Calculated properties

| Formula | Symmetry | Theory | Shortest Te–Te distance [Å] | Nearest-neighbour Pa–Te distance [Å] | Nearest-neighbour Pa–At distance [Å] |
|---|---|---|---|---|---|
| PaTe2At2 | C2/m | r2SCAN+rVV10 | 2.75 | 3.13 | 3.22 |